First-principles data

wurtzite GaN alloyed with Mg and Hf at 16.7% and 16.7% of the cation sites, respectively, (0001) film, equibiaxial strain -2%, one SQS realization, cell contents Ga32Mg8Hf8N48
functional: DFT (LDA)
remark: not checked against measurements
kt²: 3.8 %

cation-deficient wurtzite Al0.75Sc0.25N with 2.08% of cation sites vacant to compensate Hf on 6.25% of cation sites, σ = 0, single SQS configuration, Al32Sc12Hf3N48
functional: r2SCAN+rVV10
remark: this method missed its lab check
kt²: 20.3 %

B-doped wurtzite AlN with B on 16.7% of cation sites, σ = 0, single SQS configuration, Al40B8N48
functional: hybrid DFT (HSE06)
remark: the same calculation in r2SCAN+rVV10 missed its lab check
kt²: 4.5 %

Se-doped wurtzite ZnO (8.33% anion substitution), no external stress, supercell composition Zn48O44Se4
functional: hybrid DFT (HSE06)
remark: not checked against measurements
kt²: 6.2 %

Er-doped wurtzite GaN with Er on 16.7% of cation sites, σ = 0, single SQS configuration, Ga40Er8N48
functional: DFT (r2SCAN)
remark: not checked against measurements
kt²: 4.6 %

wurtzite AlN with Ti on 2.08% of the cation sites and C on 2.08% of the anion sites, stress-free, one quasi-random Al47TiCN47 cell
functional: hybrid DFT (HSE06)
remark: the same calculation in r2SCAN+rVV10 missed its lab check
kt²: 7.1 %

Sc-doped wurtzite AlN with Sc on 25% of cation sites, (0001) film, equibiaxial strain 0%, one SQS realization, cell contents Al36Sc12N48
functional: DFT (LDA)
remark: the same calculation in r2SCAN+rVV10 missed its lab check
kt²: 19.6 %

cation-deficient wurtzite Al0.75Sc0.25N with 4.17% of cation sites vacant to compensate Si on 12.5% of cation sites, σ = 0, single SQS configuration, Al28Sc12Si6N48
functional: DFT-PBEsol
remark: the same calculation in r2SCAN+rVV10 missed its lab check
kt²: 16.7 %

ZnS in the wurtzite structure, relaxed lattice, no epitaxial constraint
functional: DFT-PBEsol
remark: not checked against measurements
kt²: 0.2 %

Sr-doped wurtzite ZnO with Sr on 16.7% of cation sites, σ = 0, single SQS configuration, Zn40Sr8O48
functional: DFT (LDA)
remark: not checked against measurements
kt²: 10.2 %

wurtzite AlN with Zn on 25% of the cation sites and Hf on 25% of the cation sites, stress-free, one quasi-random Al24Zn12Hf12N48 cell
functional: r2SCAN+rVV10
remark: this method missed its lab check
kt²: 22.6 %

cation-deficient wurtzite Al0.75Sc0.25N with 4.17% of cation sites vacant to compensate Hf on 12.5% of cation sites, σ = 0, single SQS configuration, Al28Sc12Hf6N48
functional: hybrid DFT (HSE06)
remark: the same calculation in r2SCAN+rVV10 missed its lab check
kt²: 25.4 %

Lu-doped wurtzite GaN with Lu on 33.3% of cation sites, σ = 0, single SQS configuration, Ga32Lu16N48
functional: hybrid DFT (HSE06)
remark: not checked against measurements
kt²: 10.5 %

wurtzite AlN alloyed with Mg and Sn at 25% and 25% of the cation sites, respectively, σ = 0, single SQS configuration, Al24Mg12Sn12N48
functional: DFT (LDA)
remark: the same calculation in r2SCAN+rVV10 missed its lab check
kt²: 9.3 %

wurtzite AlN alloyed with Ca and Si at 4.17% and 4.17% of the cation sites, respectively, σ = 0, single SQS configuration, Al44Ca2Si2N48
functional: DFT-PBEsol
remark: the same calculation in r2SCAN+rVV10 missed its lab check
kt²: 7.5 %

wurtzite AlN alloyed with Mg and Ge at 8.33% and 8.33% of the cation sites, respectively, σ = 0, single SQS configuration, Al40Mg4Ge4N48
functional: DFT (LDA)
remark: the same calculation in r2SCAN+rVV10 missed its lab check
kt²: 7.8 %

Y-doped wurtzite Al0.75Sc0.25N with Y on 16.7% of cation sites, (0001) film, equibiaxial strain 0%, one SQS realization, cell contents Al28Sc12Y8N48
functional: DFT-PBEsol
remark: the same calculation in r2SCAN+rVV10 missed its lab check
kt²: 24.1 %

Nd-doped wurtzite GaN with Nd on 4.17% of cation sites, σ = 0, single SQS configuration, Ga46Nd2N48
functional: r2SCAN+rVV10
remark: not checked against measurements
kt²: 1.9 %

wurtzite AlN with B on 8.33% of the cation sites and Lu on 8.33% of the cation sites, stress-free, one quasi-random Al40B4Lu4N48 cell
functional: DFT (r2SCAN)
remark: the same calculation in r2SCAN+rVV10 missed its lab check
kt²: 7.0 %

AlN (wurtzite), O content 6.25% of anion sites, compensating cation vacancies 2.08% of cation sites, (0001) film, biaxial misfit strain +2%, Al47N45O3 computational cell
functional: DFT (LDA)
remark: the same calculation in r2SCAN+rVV10 missed its lab check
kt²: 13.7 %

Mg-doped wurtzite ZnO with Mg on 33.3% of cation sites, (0001) film, equibiaxial strain -1%, one SQS realization, cell contents Zn32Mg16O48
functional: DFT-PBEsol
remark: not checked against measurements
kt²: 8.4 %

wurtzite GaN alloyed with Li and Hf at 2.08% and 4.17% of the cation sites, respectively, σ = 0, single SQS configuration, Ga45Hf2LiN48
functional: DFT-PBEsol
remark: not checked against measurements
kt²: 2.1 %

wurtzite GaN with Ca on 16.7% of the cation sites and Nb on 8.33% of the cation sites, stress-free, one quasi-random Ga36Ca8Nb4N48 cell
functional: hybrid DFT (HSE06)
remark: not checked against measurements
kt²: 3.1 %

Mg-doped wurtzite ZnO with Mg on 50% of cation sites, (0001) film, equibiaxial strain -1%, one SQS realization, cell contents Zn24Mg24O48
functional: DFT (r2SCAN)
remark: not checked against measurements
kt²: 11.0 %

ZnO in the wurtzite structure, (0001) growth plane, -2% biaxial strain
functional: DFT (LDA)
remark: not checked against measurements
kt²: 4.8 %

Y-doped wurtzite GaN with Y on 33.3% of cation sites, σ = 0, single SQS configuration, Ga32Y16N48
functional: r2SCAN+rVV10
remark: not checked against measurements
kt²: 11.0 %

In-doped wurtzite GaN with In on 8.33% of cation sites, (0001) film, equibiaxial strain +3%, one SQS realization, cell contents Ga44In4N48
functional: r2SCAN+rVV10
remark: not checked against measurements
kt²: 4.4 %

Sc-doped wurtzite GaN with Sc on 33.3% of cation sites, (0001) film, equibiaxial strain 0%, one SQS realization, cell contents Ga32Sc16N48
functional: DFT (r2SCAN)
remark: not checked against measurements
kt²: 8.9 %

Sr-doped wurtzite Zn0.67Mg0.33O with Sr on 8.33% of cation sites, σ = 0, single SQS configuration, Zn28Mg16Sr4O48
functional: hybrid DFT (HSE06)
remark: not checked against measurements
kt²: 13.5 %

wurtzite Al0.75Sc0.25N with Zn on 8.33% of the cation sites and O on 8.33% of the anion sites, stress-free, one quasi-random Al32Sc12Zn4N44O4 cell
functional: DFT-PBEsol
remark: the same calculation in r2SCAN+rVV10 missed its lab check
kt²: 19.2 %

GaN in the wurtzite structure, relaxed lattice, no epitaxial constraint
functional: hybrid DFT (HSE06)
remark: not checked against measurements
kt²: 1.6 %

wurtzite GaN with Gd on 16.7% of the cation sites, (0001) film at -3% biaxial strain, one quasi-random Ga40Gd8N48 cell
functional: DFT (r2SCAN)
remark: not checked against measurements
kt²: 0.7 %